First-principles data

La2PdAuZn4 (Amm2) was studied in r2SCAN meta-GGA, where its optical dielectric constant (real part, 633 nm) equals -1.3 and its imaginary permittivity ε″ at 633 nm equals 20.
Within r2SCAN meta-GGA, LaY2Ni2 (C2/c, #15) is found to have an optical dielectric constant (real part, 633 nm) of -0.76 and an imaginary permittivity ε″ at 633 nm of 21.
Within r2SCAN meta-GGA, La2Ir3AuGa4 (P-4m2, #115) is found to have an optical dielectric constant (real part, 633 nm) of -2.2 and an imaginary permittivity ε″ at 633 nm of 16.
Mg7Zn2In2 (C2/m) was studied in r2SCAN meta-GGA, where its optical dielectric constant (real part, 633 nm) equals -34 and its imaginary permittivity ε″ at 633 nm equals 19.